formula & space group & method & mean ε2 over 800–2500 nm (interband only, no Drude term) \\
\hline
HfNiCuIn & F$\bar{4}$3m & r2SCAN & 29 \\
Zr$_{2}$IrGe & P2$_{1}$/m & r2SCAN & 29 \\
PtZnGa2 & Cmcm & r2SCAN & 37 \\
MoRu3 & P63/mmc & r2SCAN & 57 \\
Pt3CuGa & C2/c & r2SCAN & 38 \\
Rh$_{4}$Si$_{3}$P & Pm & r2SCAN & 6.3 \\
Mg$_{2}$Rh$_{5}$B$_{2}$Sb & P4/mbm & r2SCAN & 32 \\
Hf5Si3 & P63/mcm & r2SCAN & 30 \\